Simulation summary

r²SCAN+rVV10 predicts that PtSSe (C2/m) ((001)-plane biaxial strain: -2.4%, cell clamped out of plane) (remark: doubtful) has a density of states within about 0.2 eV of the Fermi level of 0.120 states/eV per atom.
PET-OMat-S (machine-learned potential) predicts that GeWO5 (I4mm) has a lowest optical phonon at the zone centre (negative if imaginary) of -173.2 cm⁻¹.